First-principles data

- KRb3Cs2Cl6 (C2/m): r²SCAN+rVV10 ΔEf -2.27 eV per atom
- Ga2Nb3C (P4132): r2SCAN Nb 4d partial density of states at the Fermi level per eV per Nb atom 0.43, Ga 4s partial density of states at the Fermi level per eV per Ga atom 0.012, Ga 4p partial density of states at the Fermi level per eV per Ga atom 0.074, C 2p partial density of states at the Fermi level per eV per C atom 0.060
- AlPd8Te2 (C2/m): r2SCAN ρλ along the worst axis 23.9 ×10⁻¹⁶ Ω m²
- RbNaGa2H8 (R-3): r2SCAN hull distance 5 meV atom⁻¹, cohesive energy (E_coh) 2.39 eV per atom, crystallographic density Dx 2.33 g/cm3
- In4Sc3Y (Pmma): r2SCAN minimum Sc–In interatomic distance 3.12 angstrom, minimum Y–In interatomic distance 3.20 angstrom
- Ca3Mg2In (P4/mmm): r2SCAN average partial charge on calcium by Bader partitioning 1.24 e, average partial charge on magnesium by Bader partitioning -1.03 e, average partial charge on indium by Bader partitioning -1.66 e
- Al2ScY (Fm-3m): r2SCAN minimum Sc–Al interatomic distance 3.02 angstrom, minimum Y–Al interatomic distance 3.02 angstrom
- Pt2Hf2Y (I4/mmm): r2SCAN density of states at the Fermi level 0.65 per eV per atom